Simulation summary

ZnMoN2 (space group P-3m1, #164)
functional: SevenNet-0 (machine-learned potential)
ΔEf: -0.05 eV atom⁻¹

Ta3In2Se6 (space group R32)
functional: PET-MAD-S 1.6 (machine-learned potential)
ΔEf: -0.81 eV atom⁻¹

Ta3ZrW2C3 (space group P3m1, #156)
functional: RPA@r2SCAN
ΔEf: -0.47 eV atom⁻¹

Ca2LaSbO6 (space group P21/c)
functional: WC
remark: doubtful: it includes the strain energy of another functional's geometry
ΔEf: -2.77 eV atom⁻¹

uzonite (As4S5)
functional: r2SCAN+D3(BJ)
ΔEf: -0.21 eV atom⁻¹

Sn3Bi2Se3Te3 (space group C2/m, #12)
functional: DFT-PBEsol
ΔEf: -0.27 eV atom⁻¹

Mn4FePtNi4 (space group P4mm, #99)
functional: MACE-MPA-0 (machine-learned potential)
ΔEf: -0.04 eV atom⁻¹

InBi2Se4 (space group Pbam, #55)
functional: DFT-HSE06
remark: doubtful: it includes the strain energy of another functional's geometry
ΔEf: -0.33 eV atom⁻¹